Calculated properties

When tetragonal SrZnSbF (P4/nmm) is calculated with r2SCAN meta-GGA, the volume is 21.8 A^3/atom.
We ran r2SCAN meta-GGA on tetragonal W2CrB2 (tungsten chromium boride) (P4/mbm) and found that its volume is 10.6 A^3/atom.
When orthorhombic intermetallic HfPd4Pt3 (Immm) is calculated with r2SCAN meta-GGA, the volume is 15.6 A^3/atom.
We ran r2SCAN+rVV10 on tetragonal Hg2GePo4 (I-4) and found that its volume is 35.2 A^3/atom.
We ran r2SCAN meta-GGA on triclinic intermetallic Zr3Mn2Ni4 (P-1) and found that its volume is 14.7 A^3/atom.
When orthorhombic intermetallic Sc8Fe2Ag (Imm2) is calculated with r2SCAN meta-GGA, the volume is 20.9 A^3/atom.
When tetragonal intermetallic MnFeNi14 (P4/mmm) is calculated with r2SCAN meta-GGA, the volume is 10.8 A^3/atom.
We ran r2SCAN+rVV10 on SnSbAs2 (Cm) and found that its volume is 24.6 A^3/atom.
When orthorhombic LaAgSnSe3 (lanthanum silver tin selenide) (Pnma) is calculated with r2SCAN+rVV10, the volume is 26.1 A^3/atom.
We ran r2SCAN meta-GGA on hexagonal intermetallic Zr3Pt2CuAl3 (P-62m) and found that its volume is 17.4 A^3/atom.
When Pd2PtZn3 (P4/mmm) is calculated with r2SCAN meta-GGA, the volume is 14.0 A^3/atom.
We ran r2SCAN+U+rVV10 on monoclinic VHCl4 (C2/c) and found that its volume is 23.9 A^3/atom.
When monoclinic CdAl2SiO6 (C2/c) is calculated with r2SCAN meta-GGA, the volume is 11.6 A^3/atom.
When rhombohedral intermetallic ZrMn2 (R-3m) is calculated with r2SCAN meta-GGA, the volume is 16.6 A^3/atom.
We ran r2SCAN+U on Sr3Nb2VO9 (P-3m1) and found that its volume is 12.8 A^3/atom.
When V12FeGa3 (Pmmm) is calculated with r2SCAN meta-GGA, the volume is 13.2 A^3/atom.
When rhombohedral MgSe2 (magnesium selenide) (R-3m) is calculated with r2SCAN meta-GGA, the volume is 24.8 A^3/atom.
When orthorhombic La3MoC3 (lanthanum molybdenum carbide) (Cmcm) is calculated with r2SCAN meta-GGA, the volume is 20.1 A^3/atom.
We ran r2SCAN meta-GGA on Ca3SbO6 (R-3) and found that its volume is 14.4 A^3/atom.
When orthorhombic FeVTe4 (iron vanadium telluride) (Pmn21) is calculated with r2SCAN+rVV10, the volume is 24.9 A^3/atom.
We ran r2SCAN meta-GGA on tetragonal LaY2AlO (lanthanum yttrium aluminum oxide) (P4/mmm) and found that its volume is 22.7 A^3/atom.
When orthorhombic intermetallic Ba6MgZn2 (Immm) is calculated with r2SCAN meta-GGA, the volume is 46.4 A^3/atom.
When trigonal Rb3Hg2ZnF9 (rubidium mercury zinc fluoride) (P-3m1) is calculated with r2SCAN meta-GGA, the volume is 16.8 A^3/atom.
We ran r2SCAN meta-GGA on tetragonal intermetallic WFeIr6 (P4/mmm) and found that its volume is 14.2 A^3/atom.